Computed values

Compound & Symmetry & System & Functional & Remark & Result & expt. \\
\hline
CuInGeSe4 & I-4, no. 82 & - & DD-r²SCANH with spin-orbit coupling & - & calculated Eg 1.69 eV & CuInGeSe4 (tetragonal): band gap = 1.23 eV \\
2H-LiNbSe2 & - & - & r²SCAN+rVV10 & - & net spin moment 0.00 μB/atom & - \\
Zn5In2Te8 & C2, no. 5 & (130)-oriented surface & r²SCAN+rVV10 & - & surface energy σ 0.45 J m-2 & - \\
NaGaTe2 & I-42d & - & MPB, on r²SCAN with the gap of HSE06 & - & smallest distance between the centers of two waveguides for 1550 nm light 1567 nm & - \\
Zn2Fe7O12 & I41/amd & - & r²SCAN+U with independent particles and r²SCAN+U's gap, where absorption reaches 1 per μm & by direct transitions alone, 2.01 eV above the indirect gap & E(α = 1 μm⁻¹) 2.26 eV & - \\
Sc5Si2Te2 & Cmce, no. 64 & - & DFT-PBEsol & - & PBEsol orientation-averaged coefficient of linear thermal expansion α at 300 K in the full quasiharmonic approximation 12.5 ppm/°C; PBEsol share of the thermal expansion from γ > 0 modes offset by γ < 0 modes at 300 K 0.00 % & - \\
La3BiO7 & Cmcm, no. 63 & - & DD-RSH-CAM with spin-orbit coupling & - & calculated Eg 3.83 eV & - \\
Cu2ZnSiTe2S2 & Fmm2, no. 42 & temperature: 300 & Boltzmann equation in PET-MAD, on a structure that the potential relaxed and DFT didn't & - & mean lattice thermal conductivity κL at 300 K (BTE, machine learning potential) 5.57 W/mK; lattice thermal conductivity along the most conductive direction at 300 K from the Boltzmann transport equation with a machine-learned potential 6.15 W/mK; LTC in the most thermally resistive direction at 300 K from the phonon Boltzmann equation with MLIP force constants 5.28 W/mK; κph anisotropy ratio (max/min, 300 K, MLFF + BTE) 1.16; isotropic average of κl at 300 K in the absence of isotopic disorder (MLFF-based Boltzmann transport calculation) 5.67 W/mK; MLIP-predicted mean relative line width of the phonon modes at 300 K from the Peierls-Boltzmann equation 2.20 % & - \\